[DFT-PBEsol] cubic Co (Fm-3m), atomic carbon adsorbed on the (111) surface, bulk-terminated stepped (332) surface, B-type close-packed step with a triangular microfacet, 11.3 Å terraces, C at the step, one per 7.3 Å of step length, coordinated to 1 Co on the terrace, 1 at the step edge and 2 at the step foot: local magnetic moment on C = 0.1 Bohr magnetons